| crystal | space group | method | shortest V–V distance [Å] | first-neighbor distance r(V–Co) [Å] | first-neighbor distance r(V–Pd) [Å] |
|---|---|---|---|---|---|
| CoPdV6 | Pm-3 | r2SCAN | 2.29 | 2.62 | 2.64 |